Simulation summary

- 3C-SiC (F-43m), Ni on C's site, neutral: PBEsol (partly with r²SCAN force constants) + T-matrix and Boltzmann transport (remark: the same calculation in r2SCAN missed its lab check; may not be converged in the phonon mesh; from a small supercell, whose images affect the defect strongly; the force constants are rough) lattice thermal conductivity at 300 K (1e17 defects/cm³) 476 W/(m K), lattice thermal conductivity at 300 K (1e18 defects/cm³) 432 W/(m K), lattice thermal conductivity at 300 K (1e19 defects/cm³) 291 W/(m K), lattice thermal conductivity at 300 K (1e20 defects/cm³) 115 W/(m K)
- corundum-type Ga2O3, Mg_Ga, -1 charge state, 1 × 10²⁰ defects per cm³, excluding phonon scattering by free carriers: HSE06 (partly with r²SCAN force constants) + T-matrix and Boltzmann transport (remark: the same calculation in r2SCAN missed its lab check on dopants that give free carriers; the defect's scattering is probably a little low) lattice thermal conductivity at 300 K (perpendicular to c) 13.8 W/(m K), lattice thermal conductivity at 300 K (along c) 15.2 W/(m K)
- zinc-blende AsGa, Ni_i, uncharged defects, concentration 1×10^20 cm^-3: r²SCAN + T-matrix and Boltzmann transport (remark: this method missed its lab check) lattice thermal conductivity at 300 K (free paths limited by boundaries to 20 nm) 5.41 W/(m K), lattice thermal conductivity at 300 K (free paths limited by boundaries to 100 nm) 10.1 W/(m K), lattice thermal conductivity at 300 K (free paths limited by boundaries to 1000 nm) 17.1 W/(m K)
- Si-I, S_Si, defect charge +1, spin moment 1 μB, phonon-electron scattering not included: PBEsol (partly with r²SCAN force constants) + T-matrix and Boltzmann transport (remark: the same calculation in r2SCAN missed its lab check on dopants that give free carriers; leaves out scattering by the defect's spin or reorientation; from a small supercell, whose images affect the defect strongly) lattice thermal conductivity at 300 K (1e17 defects/cm³) 131 W/(m K), lattice thermal conductivity at 300 K (1e18 defects/cm³) 129 W/(m K), lattice thermal conductivity at 300 K (1e19 defects/cm³) 115 W/(m K), lattice thermal conductivity at 300 K (1e20 defects/cm³) 71.1 W/(m K)
- wurtzite GaN (P63mc), O on N's site, charge +1, no free-carrier scattering, 1e20 defects/cm³: HSE06 (partly with r²SCAN force constants) + T-matrix and Boltzmann transport (remark: the same calculation in r2SCAN missed its lab check on dopants that give free carriers; the defect's scattering is probably a little low) lattice thermal conductivity at 300 K (perpendicular to c) 198 W/(m K), lattice thermal conductivity at 300 K (along c) 187 W/(m K)
- zinc-blende GaP (F-43m), As_P, uncharged defects, concentration 1×10^20 cm^-3: HSE06 (partly with r²SCAN force constants) + T-matrix and Boltzmann transport (remark: the same calculation in r2SCAN missed its lab check) lattice thermal conductivity at 300 K (free paths limited by boundaries to 20 nm) 7.63 W/(m K), lattice thermal conductivity at 300 K (free paths limited by boundaries to 100 nm) 18.7 W/(m K), lattice thermal conductivity at 300 K (free paths limited by boundaries to 1000 nm) 41.9 W/(m K)
- zinc-blende AsIn, Li_i, +1 charge state, 1 × 10²⁰ defects per cm³, excluding phonon scattering by free carriers: HSE06 (partly with r²SCAN force constants) + T-matrix and Boltzmann transport (remark: the same calculation in r2SCAN missed its lab check on dopants that give free carriers; the defect's scattering is probably a little low) lattice thermal conductivity at 300 K (free paths limited by boundaries to 20 nm) 3.05 W/(m K), lattice thermal conductivity at 300 K (free paths limited by boundaries to 100 nm) 6.79 W/(m K), lattice thermal conductivity at 300 K (free paths limited by boundaries to 1000 nm) 14.6 W/(m K)
- C (Fd-3m), interstitial Al, charge -1, no free-carrier scattering, 1e20 defects/cm³: HSE06 (partly with r²SCAN force constants) + T-matrix and Boltzmann transport (remark: the same calculation in r2SCAN missed its lab check on dopants that give free carriers; from a small supercell, whose images affect the defect strongly) lattice thermal conductivity at 300 K (free paths limited by boundaries to 20 nm) 53.3 W/(m K), lattice thermal conductivity at 300 K (free paths limited by boundaries to 100 nm) 117 W/(m K), lattice thermal conductivity at 300 K (free paths limited by boundaries to 1000 nm) 220 W/(m K)
- c-In2O3, Li_In, In position of site symmetry C2, defect charge -2, defect density 1E20/cm³, electron-phonon scattering not included: PBEsol (partly with r²SCAN force constants) + T-matrix and Boltzmann transport (remark: the same calculation in r2SCAN missed its lab check on dopants that give free carriers; the defect's scattering is probably a little low; the change in the bonds probably reaches beyond the atoms calculated; rough, as an atom is too loosely held to be harmonic) lattice thermal conductivity at 300 K (free paths limited by boundaries to 20 nm) 3.19 W/(m K), lattice thermal conductivity at 300 K (free paths limited by boundaries to 100 nm) 5.12 W/(m K), lattice thermal conductivity at 300 K (free paths limited by boundaries to 1000 nm) 8.45 W/(m K)
- diamond-cubic Ge (Fd-3m), Au_Ge, -1 charge state, excluding phonon scattering by free carriers: r²SCAN + T-matrix and Boltzmann transport (remark: this method missed its lab check on dopants that give free carriers; rough, as it's largely extrapolated to long waves; rough, as its electronic state depends on the k-points; sensitive to a small gap between the defect's levels) lattice thermal conductivity at 300 K (1e21 defects/cm³) 6.28 W/(m K)
- GaInO4Zn (R3m), Ta_In, ordered structure, charge state +2, phonon-carrier scattering neglected, defect concentration 1×10²⁰ cm⁻³, directionally averaged: HSE06 (partly with r²SCAN force constants) + T-matrix and Boltzmann transport (remark: the same calculation in r2SCAN missed its lab check on dopants that give free carriers; the defect's scattering is probably a little low; the real, disordered material conducts heat much less well) lattice thermal conductivity at 300 K (free paths limited by boundaries to 20 nm) 5.02 W/(m K), lattice thermal conductivity at 300 K (free paths limited by boundaries to 100 nm) 8.41 W/(m K), lattice thermal conductivity at 300 K (free paths limited by boundaries to 1000 nm) 13.9 W/(m K)
- zinc-blende Ge0.5Si0.5, Hf_Si, ordered structure, neutral charge state, defect concentration 1×10²⁰ cm⁻³: PBEsol (partly with r²SCAN force constants) + T-matrix and Boltzmann transport (remark: the same calculation in r2SCAN missed its lab check; from a small supercell, whose images affect the defect strongly; the real, disordered material conducts heat much less well) lattice thermal conductivity at 300 K (free paths limited by boundaries to 20 nm) 6.45 W/(m K), lattice thermal conductivity at 300 K (free paths limited by boundaries to 100 nm) 11.4 W/(m K), lattice thermal conductivity at 300 K (free paths limited by boundaries to 1000 nm) 16.5 W/(m K)
- rutile GeO2, In_Ge, charge state -1, free-carrier scattering neglected, defect concentration 1 × 10²⁰ cm⁻³, directionally averaged: PBEsol (partly with r²SCAN force constants) + T-matrix and Boltzmann transport (remark: the same calculation in r2SCAN missed its lab check on dopants that give free carriers; the defect's scattering is probably a little low) lattice thermal conductivity at 300 K (free paths limited by boundaries to 20 nm) 12.0 W/(m K), lattice thermal conductivity at 300 K (free paths limited by boundaries to 100 nm) 19.9 W/(m K), lattice thermal conductivity at 300 K (free paths limited by boundaries to 1000 nm) 29.0 W/(m K)
- wurtzite AlN, B_i, charge state +3, free-carrier scattering neglected, directionally averaged: PBEsol (partly with r²SCAN force constants) + T-matrix and Boltzmann transport (remark: the same calculation in r2SCAN missed its lab check on dopants that give free carriers; the defect's scattering is probably a little low; from a small supercell, whose images affect the defect strongly) lattice thermal conductivity at 300 K (1e17 defects/cm³) 312 W/(m K), lattice thermal conductivity at 300 K (1e18 defects/cm³) 303 W/(m K), lattice thermal conductivity at 300 K (1e19 defects/cm³) 244 W/(m K), lattice thermal conductivity at 300 K (1e20 defects/cm³) 118 W/(m K), lattice thermal conductivity at 300 K (1e21 defects/cm³) 41.9 W/(m K)
- zinc-blende InP (F-43m), Fe on In's site, neutral, 5 unpaired electrons: PBEsol (partly with r²SCAN force constants) + T-matrix and Boltzmann transport (remark: the same calculation in r2SCAN missed its lab check; leaves out scattering by the defect's spin or reorientation) lattice thermal conductivity at 300 K (1e17 defects/cm³) 51.1 W/(m K), lattice thermal conductivity at 300 K (1e18 defects/cm³) 50.5 W/(m K), lattice thermal conductivity at 300 K (1e19 defects/cm³) 45.7 W/(m K), lattice thermal conductivity at 300 K (1e20 defects/cm³) 28.3 W/(m K), lattice thermal conductivity at 300 K (1e21 defects/cm³) 12.3 W/(m K)
- MgO (Fm-3m), Pt_Mg, charge q = 0, 2S = 2, n_def = 1×10²⁰ cm⁻³: r²SCAN + T-matrix and Boltzmann transport (remark: this method missed its lab check; leaves out scattering by the defect's spin or reorientation) lattice thermal conductivity at 300 K (free paths limited by boundaries to 20 nm) 16.8 W/(m K), lattice thermal conductivity at 300 K (free paths limited by boundaries to 100 nm) 25.1 W/(m K), lattice thermal conductivity at 300 K (free paths limited by boundaries to 1000 nm) 31.3 W/(m K)
- AlSb (F-43m), interstitial H, charge -1, no free-carrier scattering, 1e20 defects/cm³: HSE06 (partly with r²SCAN force constants) + T-matrix and Boltzmann transport (remark: the same calculation in r2SCAN missed its lab check on dopants that give free carriers; the defect's scattering is probably a little low; rough, as an atom is too loosely held to be harmonic) lattice thermal conductivity at 300 K (free paths limited by boundaries to 20 nm) 4.52 W/(m K), lattice thermal conductivity at 300 K (free paths limited by boundaries to 100 nm) 9.17 W/(m K), lattice thermal conductivity at 300 K (free paths limited by boundaries to 1000 nm) 16.8 W/(m K)
- sapphire (Al2O3), P_Al, charge state -2, off-center P, free-carrier scattering neglected, defect concentration 1×10²⁰ cm⁻³, directionally averaged: HSE06 (partly with r²SCAN force constants) + T-matrix and Boltzmann transport (remark: the same calculation in r2SCAN missed its lab check on dopants that give free carriers; the defect's scattering is probably a little low) lattice thermal conductivity at 300 K (with only the defect's force-constant change) 25.2 W/(m K)
- c-BN, Li_i, +1 charge state, excluding phonon scattering by free carriers: PBEsol (partly with r²SCAN force constants) + T-matrix and Boltzmann transport (remark: the same calculation in r2SCAN missed its lab check on dopants that give free carriers; the defect's scattering is probably a little low) lattice thermal conductivity at 300 K (1e17 defects/cm³) 868 W/(m K), lattice thermal conductivity at 300 K (1e18 defects/cm³) 865 W/(m K), lattice thermal conductivity at 300 K (1e19 defects/cm³) 832 W/(m K), lattice thermal conductivity at 300 K (1e20 defects/cm³) 652 W/(m K), lattice thermal conductivity at 300 K (1e21 defects/cm³) 343 W/(m K)
- zinc-blende AlP (F-43m), Ti_Al, +1 charge state, 1 × 10²⁰ defects per cm³, excluding phonon scattering by free carriers: r²SCAN + T-matrix and Boltzmann transport (remark: this method missed its lab check on dopants that give free carriers; the defect's scattering is probably a little low) lattice thermal conductivity at 300 K (with only the defect's force-constant change) 68.2 W/(m K)
- wurtzite BeO (P63mc), P on O's site, neutral, 1 unpaired electron, 1e20 defects/cm³, averaged over directions: r²SCAN + T-matrix and Boltzmann transport (remark: this method missed its lab check; leaves out scattering by the defect's spin or reorientation; the change in the bonds probably reaches beyond the atoms calculated) lattice thermal conductivity at 300 K (free paths limited by boundaries to 20 nm) 38.5 W/(m K), lattice thermal conductivity at 300 K (free paths limited by boundaries to 100 nm) 73.1 W/(m K), lattice thermal conductivity at 300 K (free paths limited by boundaries to 1000 nm) 105 W/(m K)
- wurtzite OZn, Zn vacancy, -2 charge state, 1 × 10²⁰ defects per cm³, excluding phonon scattering by free carriers: HSE06 (partly with r²SCAN force constants) + T-matrix and Boltzmann transport (remark: the same calculation in r2SCAN missed its lab check on dopants that give free carriers; the defect's scattering is probably a little low; a lower structure may have been missed; this charge state may not be the stable one; rough, as an atom is too loosely held to be harmonic) lattice thermal conductivity at 300 K (perpendicular to c) 25.3 W/(m K), lattice thermal conductivity at 300 K (along c) 27.1 W/(m K)
- zinc-blende BP (F-43m), Mo_B, q = +1, 2 unpaired spins, without phonon-carrier scattering: PBEsol (partly with r²SCAN force constants) + T-matrix and Boltzmann transport (remark: the same calculation in r2SCAN missed its lab check on dopants that give free carriers; leaves out scattering by the defect's spin or reorientation; rough, as it's largely extrapolated to long waves; from a small supercell, whose images affect the defect strongly) lattice thermal conductivity at 300 K (1e21 defects/cm³) 36.1 W/(m K)